Computed values

| formula | case | theory | remark | ΔE_ads (negative means binding) [eV] |
|---|---|---|---|---|
| Bi(NMe2)3 adsorbed on hydroxylated α-Al2O3(0001), with 15.3 bridging OH per nm² | coverage 0.73 per nm², intact | r²SCAN+rVV10 | not checked against measurements | -1.21 |